Simulation summary

crystal & symmetry & functional & result \\
\hline
tetragonal CuEuFTe & P4/nmm, tetragonal & r²SCAN+U & ⟨μ_spin(Eu)⟩ including induced moments 6.99 Bohr magnetons \\
Sr3NiInO6 & C2/c & r²SCAN+U & ⟨μ_spin(Ni)⟩ including induced moments 1 Bohr magnetons \\
trigonal CaMnO8S2 & P-3m1, trigonal & r²SCAN+U & ⟨μ_spin(Mn)⟩ including induced moments 5 Bohr magnetons \\
cubic Co3CrS4 & P-43m, cubic & r2SCAN & ⟨μ_spin(Co)⟩ including induced moments 2.17 Bohr magnetons; ⟨μ_spin(Cr)⟩ including induced moments 1.93 Bohr magnetons \\